strontium osmium oxide Sr₁₁Os₄O₂₄ in C2/c / r2SCAN / conduction-band effective mass 9.40 m₀
potassium palladium sulfide K₂Pd₃S₄ in Fddd / r²SCAN shifted to the HSE06 gap / static index of refraction (electronic only) 2.56 / electronic dielectric constant 6.58 / refractive index n (λ = 589 nm) 2.99 / optical birefringence (λ → ∞) 0.037 / refractive-index anisotropy at 589 nm 0.368 / photon energy at which the direct absorption coefficient reaches 1 μm⁻¹ 2.30 eV
francium rubidium fluoride Fr₃RbF₄ in Cmmm / r²SCAN+SOC / spin splitting ΔE_VB 0.00 meV / valence-band linear Rashba/Dresselhaus spin-splitting coefficient 0.00 eV Å / spin splitting Δ_CB 0.00 meV / SOC-induced spin-splitting parameter α (conduction band) 0.00 eV Å
Ho-Ti-Ga compound HoTi₂Ga₄ in I4/mmm / r2SCAN / occupation n_4p per Ga atom 2.3 / Ga 4p-band center vs. E_F (occupied states) -3.07 eV